{"formula": "tetragonal GaNi5Ti4", "sg": "No. 123", "xc": "HSE06 hybrid DFT", "density of states within about 0.2 eV of the Fermi energy [states/eV per atom]": 0.535}
{"formula": "tetragonal Ga3NiLa", "sg": "No. 107", "case": "-0.75% uniaxial strain along [001]", "xc": "mBEEF", "density of states within about 0.2 eV of the Fermi energy [states/eV per atom]": 0.475}
{"formula": "hexagonal Pt3PdCo4", "sg": "No. 187", "xc": "DFT (PBEsol)", "density of states within about 0.2 eV of the Fermi energy [states/eV per atom]": 1.007, "spin polarization near the Fermi level [%]": -67.08, "max. atomic spin moment ms [μ_B]": 1.903}
{"formula": "hexagonal GaZnSc", "sg": "No. 189", "xc": "r2SCAN meta-GGA", "density of states within about 0.2 eV of the Fermi energy [states/eV per atom]": 0.566}
{"formula": "orthorhombic V2ZrC2", "sg": "No. 71", "xc": "WC", "density of states within about 0.2 eV of the Fermi energy [states/eV per atom]": 0.370}
{"formula": "orthorhombic MnAg2BaS4", "sg": "No. 23", "case": "+2.25% shear strain between [001] and [100]", "xc": "optB88-vdW", "density of states within about 0.2 eV of the Fermi energy [states/eV per atom]": 0.371, "spin polarization near the Fermi level [%]": 87.34, "max. atomic spin moment ms [μ_B]": 2.942}
{"formula": "monoclinic AuPd3Sc4", "sg": "No. 6", "xc": "r2SCAN meta-GGA", "density of states within about 0.2 eV of the Fermi energy [states/eV per atom]": 0.627}
{"formula": "orthorhombic Pd3Ni2Rh4", "sg": "No. 71", "xc": "DFT (PBEsol)", "density of states within about 0.2 eV of the Fermi energy [states/eV per atom]": 1.675, "spin polarization near the Fermi level [%]": -2.46, "max. atomic spin moment ms [μ_B]": 0.769}
{"formula": "orthorhombic Cu2Ni", "sg": "No. 65", "case": "on the lattice of NiAu2", "xc": "LDA (VWN)", "density of states within about 0.2 eV of the Fermi energy [states/eV per atom]": 1.178}
{"formula": "tetragonal Fe2C (diiron carbide)", "sg": "No. 140", "case": "at 12 GPa", "xc": "DFT-LDA", "density of states within about 0.2 eV of the Fermi energy [states/eV per atom]": 1.284, "spin polarization near the Fermi level [%]": 12.22, "max. atomic spin moment ms [μ_B]": 0.946}
{"formula": "orthorhombic Sn4Ir4MgLi", "sg": "No. 25", "case": "+1.5% biaxial strain in the (001) plane", "xc": "BLYP", "density of states within about 0.2 eV of the Fermi energy [states/eV per atom]": 0.449}
{"formula": "trigonal Cu2ThSb2", "sg": "No. 164", "case": "+1.5% biaxial strain in the (0001) plane", "xc": "HSE06 hybrid DFT", "density of states within about 0.2 eV of the Fermi energy [states/eV per atom]": 0.069}